Simulation summary

At the r²SCAN level, Br bound to the Rh vacancy in RhAl (#221) (remark: not checked against measurements; the small cell strains the interstitial, raising its energy) shows a common logarithm of the vacancy content per matrix atom that puts half of the Br in Br–vacancy complexes at 100 °C of -71.0, a common logarithm of the vacancy content per matrix atom that puts half of the Br in Br–vacancy complexes at 400 °C of -39.4 and a common logarithm of the vacancy content per matrix atom that puts half of the Br in Br–vacancy complexes at 800 °C of -24.8.